Calculated properties

compound, system, functional, remark, peak energy of the O K-edge absorption (5th of 5 peaks) [eV]
"gallium zinc oxide (amorphous, 1 Ga per 1 Zn)", "O atom (neighbours Ga at 1.81 Å (which has 4 O), Zn at 1.87 Å (3 O), Zn at 1.93 Å (4 O); 3.08 Å from the defect) at an O vacancy (charge +2; the missing O was bonded to 3 Ga; nearest metals Ga at 1.8 Å, Ga at 2.2 Å, Ga at 2.5 Å, Zn at 2.9 Å and Zn at 3.8 Å), 1 eV broadening, energies calibrated against the measured ZnO peak", LAK with a full core hole on r2SCAN geometries, such values missed their lab check; a learned potential made the glass; includes a lasting rearrangement of the glass, 547.2